Simulation summary

| compound | space group | case | observed | method | result |
|---|---|---|---|---|---|
| Fe3Ni4 | I4/mmm | - | - | r²SCAN | magnetic moment per atom 1.62 Bohr magnetons per atom |
| Si2OF6 | R-3 | - | - | r²SCAN | E_f -3.32 eV per atom |
| FePO4 (iron phosphate) | C222_1 | - | FePO4 (heterosite, Pnma): formation enthalpy -299.6 kcal/mol | r²SCAN | E_f -2.09 eV per atom |
| CaO3Tc | Pnma | - | - | HSE | highest magnetic moment on any atom 1.63 Bohr magnetons; saturation magnetization 0.00 T; magnetic energy difference ΔE = E_other − E_FM (lowest-energy other order) -198 meV per magnetic atom |
| As2CuFeMg | P3m1 | - | - | r²SCAN | modulus of rigidity 26 GPa; elastic modulus 69 GPa |
| MnTa | Pm-3m | double counting: fixed, bands: pbesol, kelvin: 600 | - | PBEsol+DMFT at 600 K with a fixed double counting, paramagnetic | PM-state E_gap (DMFT) 0.0 eV; m*/m_band (DMFT) 1.17; coefficient of the T-linear electronic heat capacity per formula unit in DMFT 1.3 mJ/(mol K²); largest screened local moment along one axis from paramagnetic DMFT 0.06 Bohr magnetons; maximum DMFT instantaneous local moment √⟨m_z²⟩ 1.75 Bohr magnetons |
| Ba2BiGe2 | P6_3/mmc | - | - | r²SCAN | magnetic moment per atom 0.00 Bohr magnetons per atom |
| Fe3Li2O5 | C2/m | - | - | a test of r2SCAN+U's magnetic order (no splitting calculated) | average altermagnetic splitting ⟨ΔE⟩ from HSE06 0.000 eV |
| Bi2Ni2S5 | P3 | - | - | r2SCAN+rVV10 | magnetic moment per atom 0.00 Bohr magnetons per atom |
| MoMn4C2 | Cmcm | - | - | r²SCAN | bulk modulus B 115 GPa |
| LiAt (lithium astatide) | P6_3mc | - | - | r2SCAN+rVV10 | mean atomic volume 35.4 Å³/atom |
| As2In4S3 | Cmc2_1 | - | - | r2SCAN+rVV10 | magnetic moment per atom 0.00 Bohr magnetons per atom |